Simulation summary

| Formula | Space group | System | Functional | Remark | Result |
|---|---|---|---|---|---|
| Hf0.5Zr0.5O2:Ga (Pca2₁, 6.25% cation-site substitution, 1.56% of O sites vacant for charge balance) | - | (001) thin film under -3% biaxial strain, one quasirandom Hf15Zr15Ga2O63 supercell | LDA | not checked against measurements | ⟨ε^S⟩, static relative permittivity 22.8; out-of-plane static dielectric constant at fixed strain 27.2; direction-averaged optical permittivity 5.30; static dielectric tensor component ε11 at fixed strain, with 1 along the long axis a 18.8; strain-clamped static dielectric constant εbb 22.5; ε33^S (static, polar axis c) 27.2 |
| transfer of one oxygen atom from adsorbed MoO2(NH) to the Mo/N-terminated β-Mo2N(001) surface to leave adsorbed MoO(NH) | - | - | rev-vdW-DF2 | this method puts whole depositions too far uphill | surface reaction energy ΔE, each adsorbate in its own cell 0.17 eV |
| antipolar orthorhombic (Pbca) HfO2 with Gd on 6.25% of the cation sites, Sc on 6.25% of the cation sites and compensating vacancies on 3.12% of the O sites | - | stress-free, one quasi-random Hf28Gd2Sc2O62 cell | r2SCAN | not checked against measurements | pseudocubic short-axis length 5.042 angstrom; intermediate axis length of the pseudocubic unit cell 5.113 angstrom; largest of the three pseudocubic cell lengths 5.238 angstrom |
| (Y,Si):HfO2, tetragonal P42/nmc, 6.25% Y plus 3.12% Si cation-site substitution with compensating vacancies on 1.56% of O sites | - | σ = 0, single SQS configuration, Hf29Y2SiO63 | r2SCAN+rVV10 | - | average Born effective charge of Y 3.97 e; average Born effective charge of Hf 5.22 e; average Born effective charge of Si 3.74 e; average Born effective charge of O -2.59 e |
| unsupported 8-cation-layer (101) slab cleaved from ferroelectric o-ZrO2 (Pca21) | - | polar axis along c, under +3% biaxial strain, clean surfaces | one-shot HSE06 on r2SCAN+rVV10 orbitals and geometries | not checked against measurements; it may have no barrier to the lower form; only metastable; the k-mesh can miss a band edge | ionization potential of the positively poled surface 6.18 eV; IE of the P⁻ face 7.07 eV; electron affinity χ of the positively poled surface 1.47 eV; electron affinity χ of the negatively poled surface 2.35 eV; calculated VBM–CBM gap (counting any surface states) 4.71 eV |
| free-standing monolayer MoS2 (2H) under 2% biaxial compression | - | - | r2SCAN+rVV10 + spin-orbit coupling | such values missed their lab check | valence band edge position relative to vacuum -6.03 eV |
| Si(100)-(2×1), with one Br on each dimer atom | - | etch step (*Si)2(*SiBr)SiBr + Br2(g) → (*Si)(*SiBr)SiBr2 + *SiBr (Br2 breaking the Si-Si back bond), 1.18 nm² cell | transition-state theory on rev-vdW-DF2//r2SCAN+rVV10 | r2SCAN+rVV10 missed its lab check on barriers; a lower path may exist | log10(rate/s⁻¹) per free site, from the gas at 1 Torr and 25 °C -26.2; log10(rate/s⁻¹) per free site, from the gas at 1 Torr and 250 °C -14.1; log10(rate/s⁻¹) per free site, from the gas at 1 Torr and 600 °C -7.5; log10 of the kinetic constant in s⁻¹ for the adsorbed molecule passing over the barrier at 25 °C -18.7; log10 of the kinetic constant in s⁻¹ for the adsorbed molecule passing over the barrier at 250 °C -5.5 |
| hydroxylated α-Al2O3(0001) (15.3 bridging OH/nm²) | - | C atom (in a molecule with no bond to the surface; bonded to 3 H and C; one of 2 alike) of intact adsorbed acetylacetone (enol), adsorption density 0.73 nm⁻² | r2SCAN ΔSCF on r2SCAN+rVV10 geometries | not checked against measurements | shift in carbon 1s binding energy from that of carbon bonded to 3 H and one C and lying 1.50 Å from its heavy neighbour in gaseous acetylacetone (Hacac) -1.08 eV; initial-state part of the C 1s shift (relative to C bonded to 3 H and C in gaseous Hacac, 1.50 Å from its heavy neighbour) -0.20 eV; final-state (screening) part of the C 1s shift (relative to C bonded to 3 H and C in gaseous Hacac, 1.50 Å from its heavy neighbour) -0.88 eV |
| D023 zirconium trialuminide | I4/mmm | top-surface normal (110), J ∥ [1-10], single crystal, specularity parameter 0, D0_23 type | r2SCAN + a Boltzmann size-effect model | not checked against measurements; its bulk resistivity comes from a calculation that missed its lab check | thin-film resistivity at 295 K and 5 nm thickness 20.9 uOhm cm; thin-film resistivity at 295 K and 10 nm thickness 15.5 uOhm cm; thin-film resistivity at 295 K and 20 nm thickness 12.2 uOhm cm |
| clean NiAl (110) facet | - | reaction aniline → C6H6N* + H* (by C-H scission), surface cell area 0.92 nm² | optB88-vdW//r2SCAN+rVV10 | not checked against measurements | energy of the adsorbed products relative to the separated reactants -0.44 eV |
| MoOI(ads) on hex. MoSi2(10-11) (Si-term.) | - | - | optB88-vdW//rev-vdW-DF2 | the same calculation in rev-vdW-DF2 missed its lab check | energy of adsorption (negative = exothermic) -5.66 eV; E_f (vs. Mo(s), HI(g), H2O(g), H2(g)) -2.51 eV |
| gaseous Ti(NMe2) | - | - | ωB97M-V//PBE0-D3(BJ) | - | quartet → BS doublet spin-state energy ΔE 11.9 kJ/mol |
| HfO2 (Pca2₁) doped with Ti at 12.5% of the cation sublattice | - | σ = 0, Hf28Ti4O64 SQS (one configuration), monodomain, direction 1 = longest axis, direction 3 = +P defined from the fluorite structure | r2SCAN | not checked against measurements | piezoelectric modulus d31 -14.7 pm/V; piezoelectric modulus d32 -2.3 pm/V; piezoelectric modulus d15 -8.6 pm/V; piezoelectric modulus d24 6.0 pm/V |
| InGaZnO4 (amorphous, quench rate = 270 K/ps) | - | In atom (with a share of the trapped electrons; neighbours O at 2.09, 2.10 and 2.15 Å; nearest metal In at 2.68 Å; 1.49 Å from the defect) at an O vacancy (charge 0; the missing O was bonded to 3 In and 1 Ga; nearest metals In at 1.5 Å, In at 2.1 Å, In at 2.4 Å, Ga at 2.8 Å and In at 3.7 Å) | HSE06 ΔSCF on r2SCAN geometries | not checked against measurements; a learned potential made the glass | In 3d XPS binding energy shift vs. the mean over In atoms in the defect-free film 0.26 eV |
| amorphous In-Ga-Zn-O (In:Ga:Zn = 1:3:2) | - | O atom (of those within 4 Å) whose 1s level changes most at an O vacancy (charge +2) | LAK on r2SCAN geometries | such values missed their lab check; a learned potential made the glass; some sites include a lasting rearrangement of the glass | absolute value of C_Q(¹⁷O), averaged over 19 sites 4.06 MHz; lowest absolute value of C_Q(¹⁷O) across 19 sites 1.88 MHz; largest absolute ¹⁷O NQCC (C_Q) of 19 oxygen sites 5.93 MHz; ¹⁷O NQCC (C_Q) magnitude scatter (1σ, N = 19 sites) 1.18 MHz; mean abs(C_Q) of ¹⁷O bonded to 2 Ga and 1 Zn (5 sites) 4.33 MHz; size of the quadrupole coupling C_Q of ¹⁷O (mean over the 3 sites where it's bonded to 3 Ga) 4.69 MHz |
| single Mo adatom on Ta(110) with 0.25 ML Pt substituted into the top layer | - | - | r2SCAN+rVV10 | the added element's arrangement is assumed | shortest interatomic distance to Ta at the equilibrium adsorption site (lowest in energy) 2.46 angstrom; vertical adatom height in the most favourable adsorption site, referenced to the clean surface's outermost atom 1.35 angstrom; Bader charge at the most stable site -0.27 e; abs(ms) of the adatom from Hirshfeld partitioning, lowest-energy adsorption site 0.00 Bohr magnetons |
| gaseous SnMe3(SiH3) | - | name: trimethyl(silyl)tin | ωB97X-D3(BJ) | - | Sn Hirshfeld charge 0.41 e; stockholder (Hirshfeld) charge on each methyl ligand -0.12 e; net charge on the silyl ligand from Hirshfeld analysis -0.06 e |
| Co(CO)3(NO) adsorbed on Co/Si-terminated CoSi(100) | - | - | RPBE//rev-vdW-DF2 | the same calculation in rev-vdW-DF2 missed its lab check; a pose with a barely broken bond is lower; some starts fell apart, so it may be short-lived | energy of adsorption (negative = exothermic) -0.34 eV; ΔE_form, energy zero set by solid Co and CH4, H2O, NH3 and H2 gases 8.39 eV |
| C | Fd-3m | Cr migration by the interstitial mechanism, path: the lowest for long-range travel, charge 0 | PBEsol | a rival form or path lies close; the same calculation in r2SCAN missed its lab check | activation volume for migration (positive when the barrier increases with pressure) 0.5 Å^3; dE_m/dε for in-plane biaxial strain, (001) plane (ε > 0 in tension, min. over orientations) -98 meV/%; rate of change of the diffusion barrier with equibiaxial tensile strain in the (001) plane, highest value over orientations 78 meV/%; minimum strain derivative of the migration barrier over orientations, uniaxial stress along [110] (tensile strain positive) -140 meV/%; (∂Em/∂ε)_max over orientations, uniaxial stress along [110], tension positive 137 meV/% |
| the gas-phase dissociative ionization e⁻ + nPrOH → CH3CH2CH2O + H⁺ + 2 e⁻ | - | parent molecule: 1-propanol | B2GP-PLYP-D3(BJ)//ωB97X-D3(BJ) | this method's mean absolute error is over its lab check's limit | thermodynamic threshold energy at 0 K 17.90 eV |
| clean (100)-oriented TiN surface | - | Cl atom (bonded to Si, and to Ti of the surface; Cl-Si 2.12 Å, Cl-surface Ti 2.77 Å) of intact adsorbed Si(nPr)Cl3, adsorption density 0.86 nm⁻² | r2SCAN+rVV10 | at best metastable, as a reacted form is lower; a bond of the surface opens | height above the topmost non-hydrogen atom of the adsorbate-free surface 2.7 angstrom |
| amorphous In-Zn oxide (In:Zn = 1:5) | - | O atom (bonded to 1 In and 3 Zn; to 2 In and 3 Zn without the defect; 3.09 Å from the defect) at an O vacancy (charge 0; the missing O was bonded to 3 In; nearest metals In at 1.8 Å, In at 1.9 Å, In at 2.3 Å, Zn at 3.1 Å and Zn at 3.2 Å) | r2SCAN | such values missed their lab check; a learned potential made the glass | ¹⁷O quadrupolar coupling constant C_Q 3.93 MHz; quadrupolar asymmetry 0.86 |
| gaseous ClO3F | - | name: fluorotrioxochlorine | ωB97X-D3(BJ) | - | central atom–ligand distance d(Cl–O) 1.400 angstrom; Cl–F interatomic distance 1.607 angstrom; θ(F–Cl–O) 102 degrees; bond angle ∠(O–Cl–O) 116 degrees |
| reaction Ru(CH2CHCHCH2)(PhEt)* → Ru(CH2CHCHCH)(PhEt)* + H* on Ru(10-15) | - | PhEt: ethylbenzene | RPBE//rev-vdW-DF2 | - | activation energy (Ea) relative to the adsorbed reactant state 0.88 eV; transition-state level on the energy profile, with the gas-phase reactant as zero -0.88 eV |